compound, symmetry, case, theory, remark, result
the reaction CH2CHCH* → CH2CCH* + H* on Al/Rh-terminated RhAl(110), -, -, harmonic transition-state theory on optB88-vdW//rev-vdW-DF2, the same calculation in rev-vdW-DF2 missed its lab check on barriers, "log10(k_f/s⁻¹) at 200 °C 4.9; log10(k_f/s⁻¹) at 300 °C 6.3; log10(k_f/s⁻¹) at 400 °C 7.3; log10 k_b (s⁻¹ per site, unit coverages) at 300 °C 2.3"
C atom at an interstitial site inside a suspended 1T-HfS2 monolayer, -, -, DFT-HSE06, the same atoms are lower as another defect; not checked against measurements, formation energy when neutral (from graphite) 4.19 eV
amorphous SiO2 with 4.1 OH per nm², -, "reaction O-H* + CoCp2 → O-Co(C5H5)* + CpH (CoCp2 = bis(cyclopentadienyl)cobalt) at a full inhibitor layer of acetic acid (bound by AcOH + OH* → C2H3O2* + H2O; 3.4 per nm²), less one molecule per cell,, 1.45 nm² cell", optB88-vdW//r²SCAN+rVV10, not checked against measurements; one patch of a glass that a learned potential made; the slab has a lower form, "transition-state energy relative to the separated reactants 0.69 eV; activation energy from the adsorbed state 1.53 eV; shift of the transition-state energy by the inhibitor, inhibited less uninhibited surface, each at its best site 0.95 eV; reaction energy from the separated reactants to the adsorbed products -0.29 eV"
H-passivated Si(100)-2×1 surface made up of H–Si–Si–H dimers, -, "band of the antisymmetric C-H stretch of CH3 bonded to C (2 modes per cell) at the reacting site after the step Si-H* + Si(nPr)Cl3 → Si-Si(nPr)Cl2* + HCl, 1.2 nm² cell", rev-vdW-DF2, not checked against measurements; the product may have lower forms, IR intensity per cell with the field normal to the surface 14 km/mol
"free-standing Hf0.5Zr0.5O2 slab (parent phase: monoclinic P21/c, orientation: (111), cation layers: 5)", -, "Hf and Zr in alternate planes, 1×2 cell, bare", r²SCAN+rVV10, the same calculation in HSE06 missed its lab check; the k-mesh can miss a band edge, bulk-referenced ionization potential (average of the two surfaces) 7.28 eV
isolated slab with 3 metal-atom layers built from bulk P42/nmc ZrO2 in the (101) orientation, -, "indexed on a 3.6 × 3.6 × 5.2 Å cell, in-plane lattice relaxed, with areas as cut, bare", r²SCAN+rVV10, "not checked against measurements; the film left that phase as it relaxed, and what it became depends on the search", "average net cation charge from Bader analysis in cation layer 1 from the surface, mean of both surfaces 2.69 e; average net cation charge from Bader analysis in cation layer 2 from the surface, mean of both surfaces 2.70 e"
Zn in place of one Ni atom in the top plane of the ferromagnetic Ni(111) surface, -, -, r²SCAN+rVV10 on rescaled rev-vdW-DF2 geometries, the same calculation in rev-vdW-DF2 missed its lab check on pure metals, incorporation energy of Zn in place of Ni with respect to crystalline Zn and ferromagnetic crystalline Ni -0.79 eV; energy change on moving the impurity to this site from an equivalent site 4.0 Å below the surface -0.44 eV
an adlayer of CO on Co/Si-terminated CoSi2(110), -, 1.21 nm² cell, harmonic free energies on optB88-vdW//rev-vdW-DF2, "not checked against measurements; rough, and ignores reactions", equilibrium surface coverage at 200 °C under 10 Pa of CO 4.9 per nm²; equilibrium surface coverage at 300 °C under 10 Pa of CO 4.9 per nm²; equilibrium surface coverage at 400 °C under 10 Pa of CO 4.9 per nm²
reaction AlH2(N(CH3)3)* → AlH2* + N(CH3)3* on Al-terminated γ-TiAl(110), -, -, RPBE//rev-vdW-DF2, this method puts whole depositions too far uphill, reaction energy for separately adsorbed reactants and products 0.09 eV
"RhAl(001)/KNbO3(001)/RhAl(001) capacitor (P4mm film, Rh-terminated electrodes) under short-circuit boundary conditions", -, "17 cation planes thick, ending in KO, CsCl-type RhAl strained to fit the film, abrupt single-domain model", PBEsol with a finer k-mesh on r²SCAN+rVV10 geometries, "the same calculation in HSE06 missed its lab check; the electrode is strained by up to 5.6%; carriers spilled into the film in r2SCAN+rVV10, so barriers and fields reflect a pinned band edge, not the interface", n-type Schottky barrier with polarisation pointing away from the interface 0.66 eV; E_C − E_F at the interface that the polarisation points towards -0.02 eV; p-type SBH (polarization away from the interface) 0.88 eV; depth of the valence-band maximum below the electrode Fermi level (P toward the interface) 1.56 eV
N segregated at the Σ9 (114)[1-10] symmetric tilt grain boundary in bcc Mo, -, one solute atom per 0.84 nm², RPBE, the same calculation in r2SCAN missed its lab check, "segregation energy at the most stable site, relative to an interstitial site in bulk Mo (negative = favorable segregation) -2.02 eV"
"β-Si3N4(0001) (6.0 NH2/nm², 6.0 NH/nm²)", -, "surface N atom (bonded to 2 H and Si, and to O of the adsorbate; level with the adsorbate-free surface's top heavy atom) beside adsorbed atomic O, coverage 0.67 per nm²", PBEsol ΔSCF on r²SCAN+rVV10 geometries, "its lab check passed, but had no case like this; at best metastable, as a reacted form is lower", nitrogen 1s ionisation energy referred to the adsorbate-free surface's vacuum level after calibration against a single measured line 405.54 eV; binding energy offset of the nitrogen 1s photoemission peak from the substrate's own peak 4.99 eV
silyl-transfer reaction SnCl2 + SiH4 → Sn(SiH3)Cl + HCl in the gas phase, -, -, transition-state theory with Eckart tunneling on PW6B95-D3(BJ)//ωB97X-D3(BJ), not checked against measurements, log₁₀ of the rate coefficient in cm³ molecule⁻¹ s⁻¹ at 100 °C in the high-pressure limit -31.6; log₁₀ of the rate coefficient in cm³ molecule⁻¹ s⁻¹ at 200 °C in the high-pressure limit -27.5; log₁₀ of the rate coefficient in cm³ molecule⁻¹ s⁻¹ at 300 °C in the high-pressure limit -24.8; log₁₀ of the rate coefficient in cm³ molecule⁻¹ s⁻¹ at 400 °C in the high-pressure limit -22.9
monoclinic hafnium oxide, -, "(Va_{O} + Ti_{Hf}) complex, charge 0, spin 1, on the O site with 3 Hf at a mean 2.08 Å, about C1 symmetry, nucleus: Hf with 7 O at 2.06 to 2.26 Å, 3.33 Å from the atom with the most spin", PBEsol on HSE06 geometries, hardly checked against measurements for such a metal; the isotropic part lacks core polarization, isotropic hyperfine coupling constant of ¹⁷⁷Hf 6.96 MHz; axial hyperfine constant b of hafnium-177 with A∥ = a + 2b -0.26 MHz
GaN (gallium nitride), -, "(F_{i} + Si_{Ga}) complex, charge 0, atom: F with 1 Si at 1.79 Å, 2 Ga at 2.02 Å and 5 N at 2.21 to 2.34 Å, part of the defect", HSE06 ΔSCF on r²SCAN geometries, "such values missed their lab check, which had only other elements", F 1s core-level shift with respect to F_N in the +2 charge state -2.37 eV
polar orthorhombic (Pca21) Hf0.5Zr0.5O2 with La on 6.25% of the cation sites and compensating vacancies on 1.56% of the O sites, -, "(111) film at 0% biaxial strain, one quasi-random Hf15Zr15La2O63 cell", DFT-PBEsol, not checked against measurements, "orientationally averaged static dielectric constant, clamped cell 25.2; static dielectric constant normal to the film at fixed strain 25.3; ε_∞ (mean) 5.29; long-axis (a) static dielectric constant, strain-clamped 22.2; ε_22(0), electronic plus ionic, at fixed strain 26.9; κ along the polar axis c (static, fixed strain) 26.6"
ZnInGaO4, R3m, "Hf on In's site, with the pure elements as reservoirs", r²SCAN with HSE06 band edges, not checked against measurements, formation energy for E_F in the middle of the band gap -6.05 eV; stable charge state q at midgap E_F 1 e
LaMgSi2, "I4_1/amd, No. 141", r2SCAN structure, DFT-HSE06, -, ballistic conductance per unit area across the (001) plane 0.132 ×10¹⁵ S/m²; ballistic conductance per unit area across the (100) plane 0.250 ×10¹⁵ S/m²; ballistic conductance per unit area across the (110) plane 0.250 ×10¹⁵ S/m²; ballistic conductance per unit area across the (101) plane 0.251 ×10¹⁵ S/m²; ballistic conductance per unit area across the (111) plane 0.250 ×10¹⁵ S/m²
substitutional B at a top-layer Si site of the Si/Ti-terminated TiSi(210) surface, -, axes b < c < a, rev-vdW-DF2, -, perpendicular height of boron measured from the outermost atoms of the clean surface -0.39 Å; deviation of the boron atom from the regular lattice position 0.40 Å; shortest d(B–Si) 2.10 Å; shortest d(B–Ti) 2.28 Å; net Bader charge of B -1.49 e; maximum host-atom displacement Δr_max 0.23 Å
MoP (molybdenum phosphide), "P-6m2, No. 187", "free-standing wire, 0.95 nm across and running along [2-1-10],, 16 atoms per repeat, as Mo8P8", RPBE on rescaled r²SCAN geometries, -, density of states at the Fermi level 0.734 states/(eV atom)
S at the Σ9 (221)[1-10] symmetric tilt grain boundary in fcc Ir, -, one solute atom per 0.89 nm², DFT-r2SCAN, only its sign was checked against measurements, "Rice-Wang change in cleavage work per impurity atom (negative when embrittling), impurity left in place on cleavage -2.33 eV; ΔW_sep (solute at its as-cleaved surface site) -0.42 J m⁻²"
interstitial H in the Si4O5N2/Si(001) interface region, -, "0.5 Å into the Si from interface 2, bonded to 1 N at charge +1, bonded to 1 Si at charge -1", DFT-HSE06, one site in one model; a metastable level; this method missed its lab check; includes rebonding, configuration coordinate displacement ΔQ for the 0/-1 transition 7.5 amu^½ Å
oxygen interstitial (O_i) in a-In-Ga-Zn-O with In:Ga:Zn = 3:1:1, -, "at a site where it rests at charge 0 as a peroxide ion, with O bonded to Zn at 2.01 Å, Zn at 2.01 Å, Zn at 2.09 Å, and O bonded to Zn at 1.95 Å, In at 2.42 Å, Zn at 2.46 Å", HISS, "a learned potential made the glass; not checked against measurements, and a related check on crystals missed; a single hole may be bound too weakly; one site in one model", (0/1-) level's depth below the conduction band minimum 0.47 eV; (1-/2-) level's depth below the conduction band minimum 1.70 eV; (0/1-) level relative to the valence band maximum 2.83 eV; (1-/2-) level relative to the valence band maximum 1.60 eV
"SrTiO3/BaTiO3 superlattice (perovskite structure, (110) orientation)", -, "1 and 1 cation planes in turn, stress-free, space group Pm, pseudocubic axes a ≤ b, single domain at 0 K and fixed strain", r²SCAN+rVV10 with PBEsol's Born charges and ε∞, "this method missed its lab check; the cell is polar, so this may be a frozen ferroelectric's response; omits the quantum motion that keeps real SrTiO3 non-polar", "out-of-plane dielectric constant between fields of ±1 MV/cm 70.4; polarization induced by 1 MV/cm (normal to the layers, in the stiffer sense) 4.72 μC/cm²; energy density stored at 1 MV/cm (normal to the layers, in the stiffer sense) 2.25 J/cm³; polarization induced by 1 MV/cm (normal to the layers, in the softer sense) 7.56 μC/cm²; energy density stored at 1 MV/cm (normal to the layers, in the softer sense) 4.28 J/cm³"
NiSi deposition via Ni(PF3)4(g) + SiH4(g) → NiSi(s) + 4 PF3(g) + 2 H2(g), -, -, CCSD(T) with measured sublimation enthalpies and rev-vdW-DF2's formation energy of the solid, -, reaction enthalpy ΔH at T = 298 K 0.56 eV
"indium gallium oxide (amorphous, 1 In per 1 Ga)", -, "Ga atom (neighbours O at 1.82, 1.83 and 1.90 Å; H at 1.62 Å; nearest metal Ga at 3.15 Å; 1.62 Å from the defect) at an O vacancy holding one H (charge +1; as H on metal; the missing O was bonded to 1 In and 2 Ga; nearest metals Ga at 1.7 Å, In at 2.2 Å, Ga at 2.8 Å, In at 3.4 Å and Ga at 3.6 Å)", HSE06 ΔSCF on r²SCAN geometries, "not checked against measurements; a learned potential made the glass; includes a lasting rearrangement of the glass; without the cell's charged background, about 0.2 eV higher per unit of positive charge", Ga 2p core-level binding energy shift relative to the Ga average in the defect-free film 0.15 eV
Si-Si scission by HF(aq) (Si model cluster: Si(SiH3)F2-SiH3), -, "6 further explicit waters, etchant at 1 mol/L, associative path", ωB97M-V/C-PCM//B3LYP-D4, this method missed its lab check, "Gibbs free energy of the reactant complex relative to the separated reactants at 25 °C 40.7 kJ mol⁻¹; ΔG of TS1 for Si-F bond formation at 25 °C with respect to the separate reactants 42.7 kJ mol⁻¹; ΔG for forming the first intermediate, an adduct, from the separate reactants at 25 °C 18.7 kJ mol⁻¹; ΔG‡ of TS2 (Si–Si scission, 25 °C) measured from the separated reactants 88.0 kJ mol⁻¹; Gibbs free energy of the second intermediate (bond cleaved, new group on the central atom) relative to the separated reactants at 25 °C 81.8 kJ mol⁻¹; relative Gibbs energy of the post-reaction complex (25 °C, separated reactants as zero) -100.6 kJ mol⁻¹"
O vacancy with an extra SH near the interface between amorphous InGaZnO4 and its amorphous SiO2 overlayer (structural model 2), -, 1.2 Å into the amorphous InGaZnO4 from interface 1, DFT-HSE06, one site in one model; the passivant doesn't stay bonded at the defect; includes a wider rearrangement of the stack; not checked against measurements, "binding energy of SH at the defect relative to a free SH radical (positive if bound), same charge +1 before and after 4.61 eV"
bare W(110), -, "reaction AlEt3 → AlEt2* + Et* (AlEt3 = triethylaluminium), 1.13 nm² cell", rev-vdW-DF2//r²SCAN+rVV10, not checked against measurements, reaction energy from the separated reactants to the adsorbed products -2.83 eV
"clean Si(001)-2×1, with its top two layers of Ge", -, "reaction BH3(g) → BH2* + H* (dissociative adsorption) at the two atoms of one dimer (bare Ge and bare Ge), 2.36 nm² cell", transition-state theory on HSE06-D3(BJ)//r²SCAN+rVV10, r2SCAN+rVV10 missed its lab check on barriers, "log10 of the surface reaction rate constant in s⁻¹, starting from the adsorbed state, at 400 °C 12.2"
cadmium interstitial in methylated silica glass (SiCOH) with two methyls per three silicon atoms, -, "charge +1, Fermi level at mid-gap, mean over cells' lowest sites", DD-PBE0 on r²SCAN geometries, not checked against measurements; the glass is a bond-switching model, insertion energy relative to an isolated Cd atom 0.62 eV
reactant complex of the gas-phase oxidative addition CuCp + NH3 → CuH(NH2)Cp, -, singlet, ωB97X-D3(BJ), -, ΔS with respect to the free reactants at 298 K and 1 bar -123.5 J/(mol K); sum of Hirshfeld charges on the atoms of the first reactant -0.19 e